DFT results

Compound; System; Theory; Remark; Result
amorphous HfO2 with 6.7 OH per 100 Å² of surface; "reaction Hf(NMe2)4 → HfC8H24N4(H)* (in which the surface's O-H bond parts, with what it took from the surface in brackets; Hf(NMe2)4 = tetrakis(dimethylamido)hafnium) at a full inhibitor layer of p-toluidine (bound by toluidine + OH* → C7H8N* + H2O; 4.2 per nm²), 1.19 nm² cell, gas at 10 Pa"; transition-state theory on ωB97M-V//r2SCAN+rVV10; "not checked against measurements; a higher saddle may lie on the way; a product has no bond to the surface, and might desorb; one patch of a glass that a learned potential made; other bonds change too; the product can fall back, so it assumes a further step that takes 1 s; with estimated vibrations"; "log10 of the net rate per site in s⁻¹ at 150 °C, ignoring competing reactions -35.5; log10 of the net rate per site in s⁻¹ at 250 °C, ignoring competing reactions -29.8; log10 of the net rate per site in s⁻¹ at 350 °C, ignoring competing reactions -27.8"
bare TiN(100); inhibitor layer of p-toluidine (bound by toluidine → C7H8N* + ½ H2), 1.78 nm² cell; rev-vdW-DF2//r2SCAN+rVV10; r2SCAN+rVV10 missed its lab check on layers' densities and losses; reaction energy per newly adsorbed molecule as the surface density rises from 0 to 0.6 molecules/nm² -1.08 eV
Si0.5Ge0.5(100)(2×1) at 1 ML H coverage (one H on each dimer atom); reaction MoOCl4 → MoCl4* + O*, 1.22 nm² cell, gas at 10 Pa; transition-state theory on HSE06-D3(BJ)//r2SCAN+rVV10; "r2SCAN+rVV10 missed its lab check on sticking probabilities; a higher saddle may lie on the way; an electron probably moves on adsorption; its electronic state is in doubt; one random arrangement of the alloy; other bonds change too; with estimated vibrations"; "Arrhenius parameter Ea for the rate constant from the adsorbed state at 250 °C 0.81 eV; base-10 logarithm of the unimolecular rate constant from the adsorbed state in s⁻¹ at 250 °C 5.6; log10(r_fwd / s⁻¹) per site at 250 °C, reverse reaction neglected 1.9"
wurtzite CoO(0001) with 5.7 bridging OH per nm² (a model of native cobalt oxide); "reaction O-H* + Ru(EtCp)2 → O-Ru(EtCp)* + EtCpH (Ru(EtCp)2 = bis(ethylcyclopentadienyl)ruthenium) at a full inhibitor layer of (dimethylamino)trimethylsilane (bound by SiMe3(NMe2) + H* → SiC3H9* + C2H7N; 2.8 per nm²), less one molecule per cell,, 1.40 nm² cell, gas at 10 Pa"; transition-state theory on r2SCAN+rVV10; "not checked against measurements; with estimated vibrations"; "log10 of the net rate per site in s⁻¹ at 150 °C, ignoring competing reactions -20.5; log10 of the net rate per site in s⁻¹ at 250 °C, ignoring competing reactions -16.8; log10 of the net rate per site in s⁻¹ at 350 °C, ignoring competing reactions -14.2"
(2×2)-O/Ru(0001) with 1/4 ML of O at hcp sites; reaction Hf(OtBu)4 → Hf(OtBu)3* + OtBu* (Hf(OtBu)4 = tetrakis(tert-butoxo)hafnium), 1.76 nm² cell, gas at 10 Pa; transition-state theory on r2SCAN+rVV10; "this method missed its lab check on sticking probabilities; the saddle covers only part of the step; the saddle may be that of another motion"; log10 of the backward rate constant (s⁻¹) at 250 °C 1.1
methylated amorphous SiO2 (a model of SiOCH), with 2.8 Si-CH3 and 1.4 OH per nm², carrying the product of O-H* + Mo(cht)(CO)3 → O-Mo(CO)3(cht·H)*; reaction Mo(CO)3(cht·H)* + H2 → MoH(CO)3(cht·H)* + H* (with that H on an atom that held the fragment), 1.45 nm² cell; optB88-vdW//r2SCAN+rVV10; "not checked against measurements; a product has no bond to the surface, and might desorb; one patch of a glass that a learned potential made; other bonds change too; the precursor's own reaction is doubtful; the slab may have a lower form"; reaction energy to the adsorbed products, relative to the separated reactants 0.29 eV
bare W(110); "MoOCl4 adsorbed on a full inhibitor layer of aniline (bound by aniline → C6H6N* + ½ H2; 2.7 per nm²), 1.48 nm² cell"; optB88-vdW//r2SCAN+rVV10; "not checked against measurements; the inhibitors move aside, over an unknown barrier"; energy of molecular adsorption, with negative values meaning bound -3.03 eV
OH-terminated disordered RuO2 layer on Ru(0001) at 3.8 OH/nm², modelling native ruthenium oxide; "reaction C2H3O2* + H2 → AcOH + H* at a full inhibitor layer of acetic acid (bound by AcOH + OH* → C2H3O2* + H2O; 3.8 per nm²), 1.57 nm² cell, gas at 10 Pa"; transition-state theory on rev-vdW-DF2//r2SCAN+rVV10; "r2SCAN+rVV10 missed its lab check on layers' densities and losses; its electronic state is in doubt; one patch of a glass that a learned potential made"; "Arrhenius parameter Ea for the rate constant from the adsorbed state at 250 °C 0.73 eV; base-10 logarithm of the unimolecular rate constant from the adsorbed state in s⁻¹ at 250 °C 5.3; log10 γ (γ = reaction probability per collision) at 250 °C -10.0"
amorphous MoO3 slab with a surface OH density of 4.1 per nm², modeling the native oxide on molybdenum; "reaction Hf(MeCp)2Me2 → C14H19Hf* + H* (by C-H scission; Hf(MeCp)2Me2 = dimethylbis(methylcyclopentadienyl)hafnium), 1.46 nm² cell"; rev-vdW-DF2//r2SCAN+rVV10; "r2SCAN+rVV10 missed its lab check on barriers; a higher saddle may lie on the way; an unconfirmed saddle; one patch of a glass that a learned potential made"; "ETS − EIS, with the adsorbed state as initial state (IS) 1.58 eV; saddle-point energy relative to the isolated reactants 0.78 eV"
non-crystalline Si3N4 with 4.3 surface NH2 and 4.3 surface NH per square nanometer; "tricarbonyl(trimethylenemethane)ruthenium adsorbed on a full inhibitor layer of pinacolborane (bound by HBpin + H* → BC6H12O2* + H2; 1.7 per nm²), less one molecule per cell,, 1.16 nm² cell"; transition-state theory on HSE06-D3(BJ)//r2SCAN+rVV10; "not checked against measurements; one patch of a glass that a learned potential made; the slab has a lower form; with estimated vibrations"; "Arrhenius parameter Ea of molecular desorption at 250 °C 0.77 eV; common logarithm of k_des in s⁻¹ for the molecularly adsorbed species leaving intact at 150 °C 8.4; common logarithm of k_des in s⁻¹ for the molecularly adsorbed species leaving intact at 250 °C 10.2; common logarithm of k_des in s⁻¹ for the molecularly adsorbed species leaving intact at 350 °C 11.3"
amorphous Al2O3 with 7.2 OH per nm²; "MoCl5 adsorbed on a full inhibitor layer of phenylphosphonic acid (bound by PhPO3H2 + OH* → PC6H6O3* + H2O; 3.6 per nm²), less one molecule per cell,, 1.11 nm² cell"; optB88-vdW//r2SCAN+rVV10; "not checked against measurements; one patch of a glass that a learned potential made; the reference layer relaxed to a lower form; the slab has a lower form"; energy of molecular adsorption, with negative values meaning bound -1.19 eV
a-WO3 with 4.1 OH/nm² (W native oxide model); reaction Mo(PhEt)2 → Mo(PhEt)* + PhEt (Mo(PhEt)2 = bis(ethylbenzene)molybdenum), 1.46 nm² cell; r2SCAN+rVV10; "this method missed its lab check on barriers; a lower path may exist; from a constrained structure, not a true saddle; its electronic state is in doubt; one patch of a glass that a learned potential made"; saddle-point energy relative to the isolated reactants -0.69 eV